CdTe [F-43m, #216], biaxial tension, ε<sub>xx</sub> = ε<sub>yy</sub>, σ<sub>zz</sub> = 0, z ⊥ (110) by r2SCAN meta-GGA => length of the most stretched Cd–Te bond at 10% biaxial strain 3.052 Å